We ran DD-PBE0 on HSE06 geometries on Hf on the Al site neighboring Ga on the Al site in alpha-alumina [R-3c] (charge 0, spin 1/2, about C3 symmetry, nucleus: Al with 6 O at 1.80 to 2.00 Å, 3.79 Å from the atom with the most spin, mean of 3 alike) (remark: this charge is never the stable one) and found that its ²⁷Al quadrupolar coupling constant is -5.06 MHz and its site spin magnetisation (Voronoi-cell integration) is 0.003 electrons.

When the product complex of the gas-phase ligand exchange TaH2(CH3)Cl2 + AlH3 → TaH3Cl2 + AlH2(CH3) (singlet) is calculated with PBE0-D3(BJ)//ωB97X-D3(BJ) (remark: not checked against measurements), the 298 K enthalpy referenced to the isolated reactants is -166.8 kJ/mol.

We ran G0W0@ωB97X-D3(BJ)//ωB97X-D3(BJ) on gaseous GaCl3(PH3) (name: trichloro(phosphine)gallium) and found that its binding energy of occupied level 1 counted down from the HOMO, degenerate levels counted once is 11.2 eV.

We ran r2SCAN ΔSCF on r2SCAN+rVV10 geometries on an O atom (bonded to 3 Mo of the surface; one of 2 alike) of reacted SO2 (split into 2 × O (on Mo) and S (on Mo)) on uncovered (110) face of molybdenum (at a coverage of 0.89/nm²) (remark: other products may be lower) and found that its O 1s BE (vs. E_F, one-point calibration to experiment) is 530.18 eV.